Calculated properties

At the r2SCAN+rVV10 level, C12H19Ga (space group P-1) shows a single-crystal elastic constant C44 of 6.2 GPa, a single-crystal elastic constant C55 of 6.3 GPa, a single-crystal elastic constant C66 of 6.6 GPa, a single-crystal elastic constant C14 of -1.0 GPa, a single-crystal elastic constant C15 of -0.3 GPa and a single-crystal elastic constant C16 of -1.2 GPa.
At the r2SCAN meta-GGA level, Ca3PtSi3 (space group C2/m, no. 12) shows a single-crystal elastic constant C46 of 11.6 GPa.
At the r2SCAN meta-GGA level, Nb10Si6B (space group P-31m, no. 162) shows a single-crystal elastic constant C11 of 411 GPa, a single-crystal elastic constant C12 of 126 GPa, a single-crystal elastic constant C13 of 105 GPa, a single-crystal elastic constant C33 of 386 GPa, a single-crystal elastic constant C44 of 115 GPa and a single-crystal elastic constant C15 of 14.6 GPa.
According to r2SCAN+rVV10, C6H13NO4 (space group P2/c) has a single-crystal elastic constant C11 of 33.0 GPa, a single-crystal elastic constant C12 of 12.5 GPa, a single-crystal elastic constant C13 of 21.2 GPa, a single-crystal elastic constant C22 of 18.3 GPa, a single-crystal elastic constant C23 of 13.2 GPa and a single-crystal elastic constant C33 of 54.0 GPa.
At the r2SCAN meta-GGA level, TaRuGe (space group P-6m2, no. 187) shows a single-crystal elastic constant C11 of 418 GPa, a single-crystal elastic constant C12 of 239 GPa, a single-crystal elastic constant C13 of 100 GPa, a single-crystal elastic constant C33 of 431 GPa and a single-crystal elastic constant C44 of 68.3 GPa.
According to r2SCAN+rVV10, YVSeS3 (space group P-1, no. 2) has a single-crystal elastic constant C45 of 0.9 GPa, a single-crystal elastic constant C46 of -2.1 GPa and a single-crystal elastic constant C56 of 0.7 GPa.
At the r2SCAN meta-GGA level, Ni3Sb2Se2 (space group C2/m, no. 12) shows a single-crystal elastic constant C44 of 42.7 GPa, a single-crystal elastic constant C55 of 39.7 GPa, a single-crystal elastic constant C66 of 45.4 GPa, a single-crystal elastic constant C15 of -16.6 GPa, a single-crystal elastic constant C25 of -3.1 GPa and a single-crystal elastic constant C35 of -2.5 GPa.
According to r2SCAN meta-GGA, Ba2La2Si4O13 (space group P-1, no. 2) has a single-crystal elastic constant C45 of 0.6 GPa, a single-crystal elastic constant C46 of -0.5 GPa and a single-crystal elastic constant C56 of 5.7 GPa.
At the r2SCAN meta-GGA level, Na2Au (space group I4/mcm) shows a single-crystal elastic constant C11 of 34.6 GPa, a single-crystal elastic constant C12 of 21.7 GPa, a single-crystal elastic constant C13 of 18.2 GPa, a single-crystal elastic constant C33 of 60.7 GPa, a single-crystal elastic constant C44 of 11.9 GPa and a single-crystal elastic constant C66 of 16.7 GPa.
According to r2SCAN meta-GGA, ScNiPdIn (space group F-43m) has a single-crystal elastic constant C11 of 169 GPa, a single-crystal elastic constant C12 of 113 GPa and a single-crystal elastic constant C44 of 68.6 GPa.
According to r2SCAN+rVV10, PdS2O5 (space group Cmcm, no. 63) has a single-crystal elastic constant C11 of 43.4 GPa, a single-crystal elastic constant C12 of 8.0 GPa, a single-crystal elastic constant C13 of 6.0 GPa, a single-crystal elastic constant C22 of 26.6 GPa, a single-crystal elastic constant C23 of 24.8 GPa and a single-crystal elastic constant C33 of 31.0 GPa.
At the r2SCAN+rVV10 level, Sr2SnGeN (space group P21/m) shows a single-crystal elastic constant C46 of 5.0 GPa.